compound; space group; case; functional; result
MgScTi₄Co₆; I4/mmm, no. 139; at 5 GPa; MS0; net spin moment 0.28 Bohr magnetons per atom
PdCuAuIn; Pmmm, no. 47; at 4.5 GPa; r2SCAN; mean atomic volume 15.6 A^3/atom
ScHfCoZn; P4mm, no. 99; -; r2SCAN; heat of formation -0.37 eV/atom
Cd₅ZnS₂Te₄; Cm, no. 8; -; PBEsol; electron effective mass 0.07 mₑ
Ti4ZnRh; P4/nmm; -; BEEF-vdW; DOS within ~0.4 eV of E_F 0.768 states/eV per atom
MgCd₄S₃Te₂; R3m, no. 160; -3% uniaxial strain along [0001]; HSE06; "calculated min. direct gap 1.190 eV; strain-induced change in total energy 5.287 meV atom⁻¹; applied uniaxial stress (σ > 0 for tension) -1.829 GPa"
MgZn3Hf4N8; C2; -; RS-DDH; calculated band gap 3.42 eV
Ag₂Co₅Cu; Cmmm, no. 65; -; r2SCAN; calculated band gap 0.00 eV